At the r2SCAN meta-GGA level, BaCrS2O8 (R-3, #148) shows a density of states within about 0.4 eV of the Fermi level of 0.233 states/eV per atom, a spin polarisation near the Fermi level of 100 % and a largest spin moment on one atom of 3.762 μB.

At the r2SCAN meta-GGA level, CaCu3PdZn2 (Fmm2, #42) ((001) plane strained biaxially by +1.6%) shows a lattice constant a of 5.083 Å, a lattice constant b of 9.427 Å, a lattice constant c of 8.991 Å, a density of 7.214 g/cm³, a mean distance to the nearest neighbour of 2.544 Å and a shortest distance from Pd to its first shell of neighbours of 2.557 Å.

According to PET-OMat-S (machine-learned potential), Ni6CuAgGa4 (I4/mmm, #139) (remark: doubtful: it relaxed to a cell whose proportions differ from the given one's by over 8%; without LO-TO splitting) has a highest zone-center phonon of 250 cm⁻¹.

According to DFT (PBEsol), W2Mo2CrC5 (Amm2, #38) ((001) plane strained biaxially by -4.5%) has a volume of 9.2 Å³ per atom.

According to DFT (PBEsol), TiOsFeAl (F-43m) (+3.6% biaxial strain in the (001) plane, other dimensions held) has an orbital moment of the most magnetic element of 0.090 μB, an energy relative to the unstrained cell of 47.67 meV/atom and a mean in-plane stress, positive in tension of 15.33 GPa.

At the PET-OMat-S (machine-learned potential) level, CdZrN2 (I41/amd, #141) (remark: without LO-TO splitting) shows a highest zone-center phonon of 497 cm⁻¹.

According to DFT (PBEsol), Al4ZrNbO10 (Amm2, #38) has a formation energy of -2.95 eV per atom.

At the HSE06 hybrid DFT level, Y4AuZn (P4/mmm, #123) shows a calculated band gap of 0.00 eV.

According to PET-OMat-S (machine-learned potential), Hf2Fe6B (Fm-3m, #225) has a bulk modulus of 154 GPa.

According to r2SCAN+rVV10, MnPd2Al4 (R-3m, #166) has a density of states within about 0.2 eV of the Fermi level of 0.339 states/eV per atom, a spin polarisation near the Fermi level of 7.11 % and a largest spin moment on one atom of 3.562 μB.

At the PBEsol+D3 level, CF4 (Cmc21, #36) (at p = 3 GPa) shows an electron effective mass of 1.47 electron masses.

According to rMS-RPBEl, NbMo2Mn6Si3 (C2/m) has a density of states within about 0.4 eV of the Fermi level of 0.723 states/eV per atom.

At the PET-OMat-S (machine-learned potential) level, Nb2WIrO8 (Imm2, #44) shows a lowest optical phonon at the zone centre (negative if imaginary) of 118.4 cm⁻¹.

According to r2SCAN meta-GGA, In3BiTe4 (I4/mmm, #139) has a lattice constant a of 6.306 Å, a lattice constant c of 12.75 Å, a density of 6.970 g/cm³ and a mean distance to the nearest neighbour of 3.153 Å.

According to PET-OMat-S (machine-learned potential), LaCuCoP2 (I-4m2, #119) has an elastic constant C44 of 60.16 GPa, a Poisson's ratio (Hill average) of 0.281, a longitudinal speed of sound in a polycrystal of 4.726 km/s, a transverse speed of sound in a polycrystal of 2.610 km/s and an elastic Debye temperature of 342.2 K.

According to MACE-MPA-0 (machine-learned potential), NiCoSi4 (R-3m, #166) has a volume of 13.2 Å³ per atom.